{"formula": "SrCaZn2Si2", "sg": "No. 164", "case": "neutral Vac_Si defect, 24-atom cell", "xc": "DFT-PBEsol", "density of states within about 0.4 eV of the Fermi level [states/eV per atom]": 0.394}